LDA predicts that tetragonal TaAlPb2O6 [P4/mmm, tetragonal] has a lowest optical phonon at the zone centre (negative if imaginary) of 60.39 cm⁻¹.
GGA-PBEsol predicts that Sr2CdSeO6 [Fm-3m] has a lowest optical phonon at the zone centre (negative if imaginary) of -171.9 cm⁻¹.
GGA-PBEsol predicts that Cs2NaMnH6 [P-3m1] has a lowest optical phonon at the zone centre (negative if imaginary) of 47.00 cm⁻¹.
HSE06+D3(BJ) predicts that monoclinic CH3Cl [P2_1/c, monoclinic] (remark: doubtful: the cells may differ in a second way, such as a distortion that only some of them made, so their differences needn't come from the stated change) has a lowest optical phonon at the zone centre (negative if imaginary) of -69.29 cm⁻¹.
PET-OMat-S (machine-learned potential) predicts that tetragonal CdPt3Mg4 [P4/mmm, tetragonal] has a lowest optical phonon at the zone centre (negative if imaginary) of 65.97 cm⁻¹.
GGA-PBEsol predicts that hexagonal BaHSeI [P6_3mc, hexagonal] has a lowest optical phonon at the zone centre (negative if imaginary) of 30.64 cm⁻¹, a mean electronic relative permittivity of 3.843, a long-wavelength refractive index (mean over directions) of 1.960 and a birefringence (extraordinary less ordinary index) of -0.071.
PET-OMat-S (machine-learned potential) gives orthorhombic Pt6Co5 [Immm, orthorhombic] a lowest optical phonon at the zone centre (negative if imaginary) of 52.22 cm⁻¹.
PET-OMAD-S (machine-learned potential) predicts that cubic PbCaTl2Br6 [Fm-3m, cubic] has a lowest optical phonon at the zone centre (negative if imaginary) of -52.30 cm⁻¹.